Simulation summary

| Compound | Space group | Functional | Result |
|---|---|---|---|
| Ag2 Ga7 La3 | R-3m, no. 166 | DFT-r2SCAN | C11 132 GPa; C12 45.3 GPa; C13 53.9 GPa; C33 135 GPa; C44 45.6 GPa; C14 -6.8 GPa |
| Al2 Y2 Zn1 | C2/m, no. 12 | DFT-r2SCAN | C44 68.1 GPa; C55 45.5 GPa; C66 55.3 GPa; C15 4.4 GPa; C25 0.1 GPa; C35 2.1 GPa |
| O13 Te5 Tm2 | P-1, no. 2 | r2SCAN+rVV10 | C45 1.7 GPa; C46 1.2 GPa; C56 -4.0 GPa |
| Ge6 Nb1 V2 | C222, no. 21 | DFT-r2SCAN | C11 279 GPa; C12 57.7 GPa; C13 74.5 GPa; C22 287 GPa; C23 71.3 GPa; C33 349 GPa |